Compound & Space group & Method & Result \\
\hline
Ag$_2$Cl$_3$K & Cmcm & HSE06 & calculated smallest direct gap 3.58 eV; calculated E$_g$ (with SOC) 3.30 eV \\
zinc sulfate & Cmcm & r2SCAN & calculated smallest direct gap 4.96 eV \\
AgBr$_8$Ga$_2$Rb & P-3 & HSE06 & calculated smallest direct gap 3.82 eV; calculated E$_g$ (with SOC) 3.72 eV \\
CH$_7$F$_5$N$_6$O$_2$S & P-1 & r2SCAN+rVV10 & calculated smallest direct gap 3.94 eV \\
Pb$_4$Se$_5$Sr & Immm & r2SCAN+rVV10 & calculated smallest direct gap 1.16 eV; calculated E$_g$ (with SOC) 0.52 eV \\
AgBr$_5$Tc & C2/c & HSE06 & calculated smallest direct gap 1.48 eV \\
Br$_6$Cs$_2$GaV & Fm-3m & HSE06 & calculated smallest direct gap 1.73 eV \\
AsGaGeSe & P3m1 & HSE06 & calculated smallest direct gap 1.15 eV; calculated E$_g$ (with SOC) 1.12 eV \\